* loss of a C atom from CCC* to the Ir(111) surface, leaving C2* + C*: r²SCAN+rVV10//rev-vdW-DF2 (remark: not checked against measurements) ΔrE for separately adsorbed species -0.59 eV
* *CH2NH2 → *CH2NH + *H on the Al/Ni-terminated NiAl(110) facet: RPBE//rev-vdW-DF2 (remark: not checked against measurements) ΔrE for separately adsorbed species 0.22 eV
* (CH3)3CNH* dissociation to (CH3)3CN* + H* over the hexagonal MoSi2(10-11) surface with Si termination: RPBE//rev-vdW-DF2 (remark: not checked against measurements) ΔrE for separately adsorbed species 0.14 eV
* HCl* → Cl* + H* on Rh(111): rev-vdW-DF2 (remark: not checked against measurements) ΔrE for separately adsorbed species -1.52 eV
* surface reaction SiI2CH3(a) → CH3(a) + SiI2(a) over Si-terminated PtSi(011) (axes b < a < c): rev-vdW-DF2 (remark: not checked against measurements) ΔrE for separately adsorbed species -0.33 eV
* H atom transfer from adsorbed CH2C(CH)N to the Si-terminated CoSi2(111) surface, leaving CHC(CH)N*: r²SCAN+rVV10//rev-vdW-DF2 (remark: not checked against measurements) ΔrE for separately adsorbed species 0.43 eV
* CCCHCHCHCC* → CCCHCCHCC* + H* on Ru(10-15): optB88-vdW//rev-vdW-DF2 (remark: not checked against measurements) ΔrE for separately adsorbed species 0.05 eV
* amorphous Ta2O5 with 4.7 OH/nm², reaction Hf(NEtMe)4 → Hf(NEtMe)3* + NEtMe* (Hf(NEtMe)4 = tetrakis(ethylmethylamido)hafnium), 1.27 nm² periodic slab model: r²SCAN+rVV10 (remark: not checked against measurements; one patch of a glass that a learned potential made; other bonds change too; the slab has a lower form) E(adsorbed products) − E(separated reactants), with the surface annealed -1.82 eV
* α-quartz SiO2(0001) with a geminal silanol density of 9.7 nm⁻², etch step (*O)SiF3 + CF4(g) → *OCF3 + SiF4(g) (CF4 breaking the last Si-O back bond; once the site has reacted with 1 HF), lateral cell size: 1.44 nm²: r²SCAN+rVV10 (remark: not checked against measurements) energy of reaction for infinitely separated reactants and products 0.11 eV
* *CH2NH → *CH2N + *H on the Co/Si-terminated CoSi(100) facet: RPBE//rev-vdW-DF2 (remark: not checked against measurements) ΔrE for separately adsorbed species 0.63 eV
* H2O* → OH* + H* on Mo(110): r²SCAN+rVV10//rev-vdW-DF2 (remark: not checked against measurements) ΔrE for separately adsorbed species -1.58 eV
* fluorinated wurtzite ZnO(10-10), with 11.9 F per nm², ligand transfer F* + SiHCl(CH3)2 → H* + SiFCl(CH3)2, which hands H to a top Zn atom (originally bonded to 4 F and 1 O), 1.34 nm² cell: RPBE//r²SCAN+rVV10 (remark: not checked against measurements; other bonds change too; the surface is metastable, as it has a lower form) reaction energy at infinite separation of both reactants and products 0.01 eV, ΔE from separated reactants to adsorbed products, prior to desorption 0.29 eV, reaction energy of the product desorption step -0.29 eV
* dissociation of adsorbed CH3O into adsorbed HCHO and adsorbed H on the Ru/Si-terminated (110) surface of CsCl-type RuSi: r²SCAN+rVV10//rev-vdW-DF2 (remark: not checked against measurements) ΔrE for separately adsorbed species 0.56 eV
* the reaction HCN* → CH* + N* on Si-terminated MnP-type RhSi(011) (axes b < a < c): optB88-vdW//rev-vdW-DF2 (remark: not checked against measurements) ΔrE for separately adsorbed species 1.37 eV
* the reaction TaH3* → TaH2* + H* on Si-terminated TaSi2(10-12): r²SCAN+rVV10//rev-vdW-DF2 (remark: this method puts whole depositions too far uphill; the surface itself rearranges) ΔrE for separately adsorbed species -0.17 eV
* amorphous HfO2 with 6.7 OH/nm², reaction [C4H10O3P]H* + Ru(EtCp)2 → [C4H10O3P]Ru(EtCp)* + EtCpH (Ru(EtCp)2 = bis(ethylcyclopentadienyl)ruthenium) at a full inhibitor layer of butylphosphonic acid (bound by BuPO3H2 + OH* → PC4H10O3* + H2O; 3.3 per nm²), 1.19 nm² periodic slab model: optB88-vdW//r²SCAN+rVV10 (remark: not checked against measurements; one patch of a glass that a learned potential made) reaction energy to the adsorbed products, relative to the separated reactants 0.58 eV, reaction energy including product desorption, relative to the separated reactants 1.52 eV